According to DFT-r2SCAN, polar orthorhombic (Pca21) HfO$_{2}$ with Mg on 3.12% of the cation sites and compensating vacancies on 1.56% of the O sites ((111) film at +3% biaxial strain, one quasi-random Hf31MgO63 cell, single domain, axis 1 the long one and 3 along the polarization as counted from fluorite) (remark: not checked against measurements) has an elastic constant C44 of 71 GPa, an elastic constant C55 of 26 GPa and an elastic constant C66 of 85 GPa. At the r2SCAN+rVV10 level, polar orthorhombic (Pca21) HfO$_{2}$ with Gd on 6.25% of the cation sites and compensating vacancies on 1.56% of the O sites ((111) film at +1% biaxial strain, one quasi-random Hf30Gd2O63 cell, single domain, axis 1 the long one and 3 along the polarization as counted from fluorite) (remark: not checked against measurements) shows an elastic constant C44 of 88 GPa, an elastic constant C55 of 77 GPa and an elastic constant C66 of 116 GPa. At the r2SCAN+rVV10 level, polar orthorhombic (Pca21) ZrO$_{2}$ with Y on 6.25% of the cation sites and compensating vacancies on 1.56% of the O sites ((001) film at +2% biaxial strain, one quasi-random Zr30Y2O63 cell, single domain, axis 1 the long one and 3 along the polarization as counted from fluorite) (remark: not checked against measurements) shows an elastic constant C44 of 76 GPa, an elastic constant C55 of 59 GPa and an elastic constant C66 of 90 GPa. At the DFT-HSE06 level, cerium-doped HfO$_{2}$ in the polar Pca2_1 phase, Ce on 37.5% of cation sites (stress-free, one quasi-random Hf20Ce12O64 cell, single domain, axis 1 the long one and 3 along the polarization as counted from fluorite) (remark: not checked against measurements; the polar phase is strongly distorted) shows an elastic constant C44 of 74 GPa, an elastic constant C55 of 52 GPa and an elastic constant C66 of 81 GPa.